DFT results

| formula | symmetry | functional | unscreened plasma frequency [eV] | Fermi velocity vF (rms) [×10⁵ m/s] | resistivity–mean free path product (ρλ) [×10⁻¹⁶ Ω m²] | smallest principal plasma frequency [eV] | maximum Drude plasma frequency [eV] | ρλ product along the best axis [×10⁻¹⁶ Ω m²] |
|---|---|---|---|---|---|---|---|---|
| Al3Cu2Hf3 | Cmcm | DFT (r2SCAN) | 3.18 | 3.24 | 17.0 | 2.95 | 3.32 | 15.3 |
| CaAu4Zn9 | I4/mcm | DFT (r2SCAN) | 4.52 | 6.07 | 15.7 | 4.31 | 4.63 | 15.2 |
| CoGe2Sc3 | Pnma | DFT (r2SCAN) | 1.29 | 1.66 | 52.0 | 0.90 | 1.65 | 33.4 |
| As4Hf2ScZr | P2/m | DFT (r2SCAN) | 4.99 | 6.77 | 14.2 | 4.80 | 5.11 | 13.7 |
| O6OsSr3 | P-1 | DFT (r2SCAN) | 0.52 | 0.90 | 200 | 0.30 | 0.62 | 151 |
| C3OSe4Y8 | R-3m | DFT (r2SCAN) | 3.43 | 5.87 | 25.6 | 2.92 | 3.66 | 23.3 |
| Ta2NiSe4S2 | C2/m | r²SCAN+rVV10 | 2.18 | 4.79 | 52.9 | 0.31 | 3.63 | 19.6 |
| CoZn | P4/mmm | DFT (r2SCAN) | 3.77 | 3.29 | 13.5 | 3.36 | 3.95 | 11.4 |